Computed values

* Al$_8$HfNi$_4$ in No. 139: r²SCAN interband ε2 (0.5 eV) 77, interband ε2 (0.75 eV) 48, interband ε2 (1 eV) 38, interband ε2 (1.25 eV) 29, interband ε2 (1.5 eV) 25, interband ε2 (2 eV) 19
* CoNi$_2$Sc$_3$ in No. 123: r²SCAN interband ε2 (3 eV) 12, interband ε2 (5 eV) 9.9